Computed values

[HSE06] InGa6AlN8 (F-43m, no. 216), neutral copper interstitial (Cu_{i}), 32-atom cell, from the pure elements (remark: doubtful: it includes the strain energy of another functional's geometry): E_form = 4.99 eV
[SevenNet-0 (machine-learned potential)] Si8Ge5Sn3 (P1, no. 1), neutral silicon-site vacancy (V_{Si}) (site 3 of 8), 32-atom cell, from the pure elements: E_form = 0.51 eV
[PBEsol+D3] Ga2AlBAs4 (P-42m, no. 111), neutral arsenic-site vacancy (V_{As}), 64-atom cell, from the pure elements (remark: doubtful: it includes the strain energy of another functional's geometry): E_form = 2.57 eV
[MACE-MPA-0 (machine-learned potential)] Mg7In (C2/m), neutral N interstitial, 32-atom cell, Mg-rich: E_form = -0.69 eV
[rev-vdW-DF2] TaTiMo2Al12 (I4/mmm, no. 139), neutral antisite tantalum on the molybdenum sublattice (Ta_{Mo}), 32-atom cell, from the pure elements (remark: doubtful: it includes the strain energy of another functional's geometry): E_form = -0.19 eV
[HSE06] NiCu5Al6 (Cmmm, no. 65), neutral copper-site vacancy (V_{Cu}) (site 2 of 3), 36-atom cell, from the pure elements (remark: doubtful: it includes the strain energy of another functional's geometry): E_form = -0.09 eV
[r2SCAN] Sr2Pt4PdGa3 (P-4m2, no. 115), neutral strontium-site vacancy (V_{Sr}), 30-atom cell, from the pure elements: E_form = 3.62 eV
[PBEsol] Sr2LaCu9 (C2/m, no. 12), neutral antisite lanthanum on the strontium sublattice (La_{Sr}), 36-atom cell, from the pure elements: E_form = -0.39 eV
[GAM] half-Heusler NbIrGe (F-43m), neutral Ir-on-Ge antisite, 48-atom cell, from the pure elements: E_form = 3.73 eV
[r2SCAN] Ti3Al3Si2C4 (P-3m1, no. 164), neutral antisite titanium on the aluminum sublattice (Ti_{Al}) (6-fold site), 48-atom cell, from the pure elements (remark: doubtful: the cells may differ in a second way, such as a distortion that only some of them made, so their differences needn't come from the stated change): E_form = -2.64 eV
[MACE-MPA-0+D3(BJ) (machine-learned potential)] Ga8Te2Se3S3 (P1, no. 1), neutral gallium-site vacancy (V_{Ga}) (site 5 of 8), 32-atom cell, from the pure elements: E_form = 2.19 eV
[optB88-vdW] Pt5Ni3Si8 (Pm, no. 6), neutral silicon-site vacancy (V_{Si}) (site 7 of 8), 32-atom cell, from the pure elements (remark: doubtful: it includes the strain energy of another functional's geometry): E_form = 0.89 eV
[TM] Ta2W2S3Se5 (Pm, no. 6), neutral interstitial selenium (Se_{i}), 24-atom cell, from the pure elements (remark: doubtful: it includes the strain energy of another functional's geometry): E_form = 2.13 eV
[PBEsol] Mn5Co6Si (Immm, no. 71), neutral oxygen interstitial (O_{i}), 24-atom cell, from the pure elements: E_form = 0.30 eV
[AM05] Ti2Ru3Ga (P4/mmm, no. 123), neutral ruthenium-site vacancy (V_{Ru}) (next to 8 Ti), 24-atom cell, from the pure elements (remark: doubtful: it includes the strain energy of another functional's geometry): E_form = 3.18 eV
[PBEsol+D3(BJ)] Sn5Ge5Si6 (P1), neutral Sn vacancy (site 3 of 5), 32-atom cell, from the pure elements (remark: doubtful: it includes the strain energy of another functional's geometry): E_form = 1.66 eV